Simulation summary

Si0.65Ba0.35OxNy glass (N/(N+O) = 0.33) by r2SCAN+rVV10 (remark: a learned potential made the glass) -> mass density 3.887 g/cm3, elastic modulus (E) 69.6 GPa, mean cation coordination number 5.23, average bond length d_avg 2.266 Å, formation energy per atom (E_form) -2.47 eV/atom
glassy B33Fe62W5 by r²SCAN (remark: a learned potential made the glass) -> mass density 8.010 g/cm3, average number of nearest neighbors per atom 11.8, average bond length d_avg 2.409 Å, formation energy per atom (E_form) -0.0102 eV/atom
Al0.83Hf0.1Si0.07O1.585 glass by r2SCAN+rVV10 (remark: a learned potential made the glass) -> mass density 3.933 g/cm3, elastic modulus (E) 150 GPa, mean cation coordination number 4.75, average bond length d_avg 1.843 Å, formation energy per atom (E_form) -3.25 eV/atom
amorphous Si26Ge9Te37Se28 by r²SCAN (remark: a learned potential made the glass) -> total dielectric constant (electronic + ionic) 9.29